r²SCAN+rVV10 run on low-cristobalite SiO2(101) carrying 4.9 single silanol (≡Si–OH) sites per nm², etch step (*NH)(*O)2SiF + HCl(g) → (*NH)(*O)SiClF + *OH (HCl breaking the Si-O back bond; NH in place of one of the site's O neighbours), A_cell = 1.63 nm² finished: zero-point correction to the activation barrier (from the adsorbed state) = 0.07 eV, zero-point correction to the transition-state energy (relative to the separated reactants) = 0.12 eV, zero-point correction to the adsorption energy before reaction = 0.05 eV, zero-point correction to the reaction energy (from the separated reactants to the product) = 0.13 eV